First-principles data

PBEsol+DMFT at 600 K with a fixed double counting, paramagnetic run on FeCrCl4 (P-1), double counting: fixed, kelvin: 600 finished: maximum single-axis long-lived local moment of the paramagnetic phase from DMFT = 4.0 μB, maximum root-mean-square z component of the instantaneous local moment in DMFT = 4.02 μB
PBEsol+DMFT at 600 K, paramagnetic run on K2AgCuF6 (Fm-3m), double counting: following, kelvin: 600 finished: maximum single-axis long-lived local moment of the paramagnetic phase from DMFT = 0.9 μB, maximum root-mean-square z component of the instantaneous local moment in DMFT = 0.97 μB